DFT results

## alpha-Al$_{2}$O$_{3}$ (R$\bar{3}$c), O–Cl defect pair (O$_{i}$–Cl$_{O}$), charge 0, spin 1/2, about C1 symmetry, nucleus: O with 4 Al at 1.82 to 2.02 Å, 3.95 Å from the atom with the most spin
HSE results
remark: this charge is never the stable one
oxygen-17 hyperfine interaction tensor eigenvalue closest to zero: -20.7 MHz
¹⁷O HFC principal value A$_{ii}$ (second largest in magnitude): -20.7 MHz
largest-magnitude principal value of the ¹⁷O hyperfine tensor: -39.6 MHz
A$_{iso}$^core(¹⁷O): 4.62 MHz

## monoclinic ZrO2 (P21/c), La on Zr's site next to a vacancy of O, charge -2, spin 1/2, on the O site with 3 Zr at a mean 2.09 Å, about C1 symmetry, nucleus: O with 3 Zr at 2.06 to 2.14 Å, 3.72 Å from the atom with the most spin
HSE results
oxygen-17 hyperfine interaction tensor eigenvalue closest to zero: -12.0 MHz
¹⁷O HFC principal value A$_{ii}$ (second largest in magnitude): -12.4 MHz
largest-magnitude principal value of the ¹⁷O hyperfine tensor: -20.6 MHz
A$_{iso}$^core(¹⁷O): 1.91 MHz

## HfSiO4 (I41/amd), F on O's site next to Ti on Hf's site, charge 0, spin 1/2, about Cs symmetry, nucleus: O with 1 Si at 1.63 Å, 1 Ti at 2.20 Å and 1 Hf at 2.21 Å, 2.2 Å from the atom with the most spin
HSE results
oxygen-17 hyperfine interaction tensor eigenvalue closest to zero: 2.53 MHz
¹⁷O HFC principal value A$_{ii}$ (second largest in magnitude): 4.51 MHz
largest-magnitude principal value of the ¹⁷O hyperfine tensor: 5.65 MHz
A$_{iso}$^core(¹⁷O): -0.16 MHz

## low quartz (SiO$_{2}$), Na–Hf defect pair (Na$_{i}$–Hf$_{Si}$), charge 0, spin 1/2, about C1 symmetry, nucleus: O with 2 Si at 1.62 to 1.63 Å, 3.39 Å from the atom with the most spin
HSE results
remark: this charge is never the stable one
oxygen-17 hyperfine interaction tensor eigenvalue closest to zero: -15.5 MHz
¹⁷O HFC principal value A$_{ii}$ (second largest in magnitude): -15.6 MHz
largest-magnitude principal value of the ¹⁷O hyperfine tensor: -20.7 MHz
A$_{iso}$^core(¹⁷O): 0.91 MHz

## c-In$_{2}$O$_{3}$, Os on the In site (Os$_{In}$), charge +2, spin 3/2, on the In site with 6 O at a mean 2.18 Å, about S6 symmetry, nucleus: O with 4 In at 2.11 to 2.25 Å, 4.01 Å from the atom with the most spin, mean of 6 alike
HSE results
oxygen-17 hyperfine interaction tensor eigenvalue closest to zero: -0.32 MHz
¹⁷O HFC principal value A$_{ii}$ (second largest in magnitude): -0.41 MHz
largest-magnitude principal value of the ¹⁷O hyperfine tensor: -1.12 MHz
A$_{iso}$^core(¹⁷O): 0.11 MHz

## monoclinic HfO$_{2}$, Nb–F defect pair (Nb$_{Hf}$–F$_{O}$), charge 0, spin 1, on the O site with 3 Hf at a mean 2.08 Å, about C1 symmetry, nucleus: O with 3 Hf at 2.13 to 2.21 Å and 1 Nb at 2.20 Å, 2.2 Å from the atom with the most spin
HSE results
oxygen-17 hyperfine interaction tensor eigenvalue closest to zero: 1.50 MHz
¹⁷O HFC principal value A$_{ii}$ (second largest in magnitude): -2.33 MHz
largest-magnitude principal value of the ¹⁷O hyperfine tensor: 4.65 MHz
A$_{iso}$^core(¹⁷O): 1.40 MHz

## HfZrO4 (Pc), La on Zr's site next to W on Hf's site, polar orthorhombic phase, Hf and Zr in alternate (001) planes, charge -2, spin 3/2, about C1 symmetry, nucleus: O with 1 Hf at 2.05 Å, 1 W at 2.11 Å, 1 Zr at 2.18 Å and 1 La at 2.83 Å, 2.11 Å from the atom with the most spin
HSE results
oxygen-17 hyperfine interaction tensor eigenvalue closest to zero: -1.25 MHz
¹⁷O HFC principal value A$_{ii}$ (second largest in magnitude): 3.00 MHz
largest-magnitude principal value of the ¹⁷O hyperfine tensor: -4.73 MHz
A$_{iso}$^core(¹⁷O): 1.74 MHz